DFT results

Compound; Symmetry; System; Functional; Calculated energy band gap [eV]
CuNb₄N₅; P6̄m2; non-spin-polarized; r2SCAN; 0.00
M'-LuTaO₄; P2/c; -; GW (G0W0@r2SCAN); 6.36